According to HSE06 hybrid DFT, Sn3Mg3Se5Te (space group P3m1, no. 156) has an E_f of -0.71 eV/atom.

According to r2SCAN meta-GGA, In5Al2As7 (space group R3m, no. 160) has a hole effective mass (harmonic mean over directions) of 0.110 mₑ.

According to DFT-LDA, Sc4Ir (space group P-1, no. 2) has an electronic density of states near the Fermi level (within about 0.4 eV) of 1.163 states/eV per atom.

At the r2SCAN meta-GGA level, VNb3 (space group Fm-3m, no. 225) shows an electron-phonon coupling constant λ of 1.724 and an electron MFP at room temperature of 1.729 nm.